Computed values

O3 Sb1 Sr1 (P21/c) by r²SCAN → net spin moment 0.0 Bohr magnetons per atom
N3 W2 (P63/mmc) by r²SCAN → atomic volume 12 Å³/atom
Cs2 Nb2 O10 Sr2 Ti1 (Fmm2) by r²SCAN → net spin moment 0.0 Bohr magnetons per atom
Ga1 P1 S1 Zn1 (Pmn21) by r²SCAN → shear modulus 46 GPa, Young's modulus E 115 GPa
Ba3 Ir2 O9 (P63/mmc) by r²SCAN → maximum local magnetic moment 0.97 μ_B, saturation magnetization 0.00 T
H2 S1 Si1 (Amm2) by r2SCAN+rVV10 (remark: no self-trapped carrier was found) → E_ST(h⁺) 0.00 eV
Al2 Ba3 K1 Si18 Zn3 (P23) by r²SCAN → average energy of a set of vacancies 1.97 eV
Al5 Ir6 Zn1 (Immm) by r²SCAN → shear modulus 138 GPa, Young's modulus E 349 GPa